Computed values

tetragonal Tl2BaGeTe4 (space group P-42_1c) | the RPA on the volume (on r2SCAN's orbitals) | RPA equilibrium volume: 34.69 Å³/atom
monoclinic Li22Cu4O13 (space group C2/m) | the RPA on the volume (on r2SCAN's orbitals) | RPA equilibrium volume: 8.79 Å³/atom
tetragonal Fr5InTe4 (space group P-42m) | the RPA on the volume (on r2SCAN's orbitals) | RPA equilibrium volume: 57.81 Å³/atom
orthorhombic Ba2OsO3N (space group Cmcm) | the RPA on the volume (on r2SCAN's orbitals) | RPA equilibrium volume: 15.11 Å³/atom